First-principles data

the reaction Cu(P(CH3)3)(acac)* → Cu(CH3C(O)CHC(CH2)O)(P(CH3)3)* + H* on Al-terminated θ-CuAl2(001) precovered with 5.5 CH3 per nm², 1.83 nm² cell, acac: acetylacetonate by optB88-vdW//rev-vdW-DF2 (remark: the same calculation in rev-vdW-DF2 missed its lab check on clean surfaces' barriers; the surface itself rearranges; the layer rearranges into a higher form than its reference, and a lower one may exist) → apparent activation energy relative to the gas-phase reactant -1.63 eV, TS energy shift, covered minus clean surface, gas-referenced 0.55 eV
reaction Ir(EtCp)(CO)2* → Ir(cyclo[C(CHCH3)CHCHCHCH])(CO)2* + H* on Ir(111) precovered with 7.4 O per nm², 1.61 nm² cell by RPBE//rev-vdW-DF2 → apparent activation energy relative to the gas-phase reactant 1.95 eV, TS energy shift, covered minus clean surface, gas-referenced 2.41 eV
the reaction SiH2I2* → SiHI2* + H* on Si-terminated NbSi2(10-12) precovered with 7.8 CH3O per nm², 1.53 nm² cell by r2SCAN+rVV10//rev-vdW-DF2 (remark: the same calculation in rev-vdW-DF2 missed its lab check on clean surfaces' barriers; the barrier may be too high, as the path starts above the reactants' lowest state; the surface itself rearranges; the layer rearranges into a higher form than its reference, and a lower one may exist; the barrier may be too low, as DFT didn't follow the whole path) → apparent activation energy relative to the gas-phase reactant 1.23 eV
decomposition of Si₃H₈* to SiH₃SiH₂SiH₂* + H* on Ru/Si-terminated RuSi(110) in the CsCl structure type, preloaded with 12.3 F/nm², 0.97 nm² cell by rev-vdW-DF2 (remark: this method missed its lab check on clean surfaces' barriers; the layer has a lower arrangement that the search missed; the surface itself rearranges; counts from the reactant's rearranged layer; may include a further rebuilding of the surface) → apparent activation energy relative to the gas-phase reactant -0.91 eV
reaction CoCp(CO)2* → Co(CO)2* + (Cp)* on Si-terminated CoSi2(111) precovered with 5.4 CH3 per nm², 1.49 nm² cell by RPBE//rev-vdW-DF2 (remark: the surface itself rearranges; DFT didn't follow the whole path) → apparent activation energy relative to the gas-phase reactant 1.01 eV
surface reaction (CH₃)₃CNH₂_ads → CH₃C(CH₂)(CH₃)NH₂_ads + H_ads on Rh(111) with 6.0 × 10¹⁴ cm⁻² of preadsorbed Cl, 1.01 nm² cell by r2SCAN+rVV10//rev-vdW-DF2 (remark: the same calculation in rev-vdW-DF2 missed its lab check on clean surfaces' barriers; the barrier may be too high, as the path starts above the reactants' lowest state; any barrier to entering the layer is left out; the slab's lower magnetic state isn't used) → apparent activation energy relative to the gas-phase reactant -0.65 eV
the reaction H2* → 2 H* on Ru(10-15) precovered with 14.8 H per nm², 1.35 nm² cell by optB88-vdW//rev-vdW-DF2 (remark: the same calculation in rev-vdW-DF2 missed its lab check on clean surfaces' barriers; the layer has a lower arrangement that the search missed) → apparent activation energy relative to the gas-phase reactant -0.12 eV, TS energy shift, covered minus clean surface, gas-referenced 0.30 eV
Si₂Cl₆* scission to SiCl₂SiCl₃* + Cl* on Si-terminated Mo₃Si (110) precovered by 7.4 Cl nm⁻², 1.35 nm² cell by RPBE//rev-vdW-DF2 (remark: the barrier may be too high, as the path starts above the reactants' lowest state; the layer rearranges into a higher form than its reference, and a lower one may exist) → apparent activation energy relative to the gas-phase reactant 4.01 eV